Calculations on a freestanding NW (wire axis ∥ [100], D = 2.44 nm) of AlIr in Pm-3m (104-atom Al52Ir52 repeat unit) with r²SCAN yield a proportion of bulk bonds up to 3.11 Å long missing from the unrelaxed as-cut structure of 11 % and a fraction of undercoordinated atoms in the ideal bulk-cut structure of 38 %.
Calculations on a freestanding NW (wire axis ∥ [2-1-10], D = 1.91 nm) of MoP in P-6m2 (64-atom Mo32P32 repeat unit) with r²SCAN yield a proportion of bulk bonds up to 2.94 Å long missing from the unrelaxed as-cut structure of 12 % and a fraction of undercoordinated atoms in the ideal bulk-cut structure of 38 %.